PtPdS4 in P21/c, neutral S-site vacancy (VS) (next to 2 Pd and 1 S), 24-atom cell by r²SCAN+rVV10 => mean outward shift of the defect site's first shell of neighbours -0.177 Å, largest shift of a host atom 0.536 Å
BaMnN3 in Cmcm, (100) surface, 6.2 Å film by DFT (r2SCAN) (remark: doubtful: the cells may differ in a second way, such as a distortion that only some of them made, so their differences needn't come from the stated change) => net magnetic moment 0.5 μB/atom
AuZn in P213, neutral Au vacancy, 32-atom cell by DFT (r2SCAN) => density of states within about 0.4 eV of the Fermi level 0.269 states/eV per atom
PdNi5 in P-6m2 by DFT (r2SCAN) => formation energy 0.1 eV/atom
Ti3MoRh2 in P4/mmm, (110) facet, 8.8 Å film by hybrid DFT (HSE06) (remark: doubtful: it includes the strain energy of another functional's geometry) => surface energy 2.3 J/m2
Au4Si in C2221, substitutional Ge impurity at the Si site (GeSi), 1 in 6 by MACE-MPA-0 (machine-learned potential) (remark: doubtful) => substitution energy 0.4 eV
BaSr2Mg2In2 in R-3m, (11-20) facet, 10.4 Å film by r²SCAN+SOC (remark: doubtful: it includes the strain energy of another functional's geometry) => surface energy 0.6 J/m2
Ti2FePt2CuAl2 in P-4m2, substitutional Ni impurity at the Cu site (NiCu), 1 in 4 by r²SCAN+rVV10 => density of states within about 0.4 eV of the Fermi level 0.492 states/eV per atom, spin polarisation near the Fermi level 14.02 %, net spin moment of the cell 6.523 μB, largest spin moment on one atom 2.098 μB
In5Ga3Te4Se4 in Cm, freestanding sheet, 1 layer by rVV10 => cleavage energy 0.4 J/m2
BaSrAg2Zn2 in P-3m1 by DFT (r2SCAN) => lattice constant a 4.636 Å, lattice constant c 8.851 Å
RuNi3Si4 in R3 by DFT (r2SCAN) => lattice constant a 6.355 Å, lattice constant c 7.905 Å
InGa2AlP4 in Pmm2, neutral Al vacancy, 32-atom cell by DFT-PBEsol => largest spin moment on one atom 0.131 μB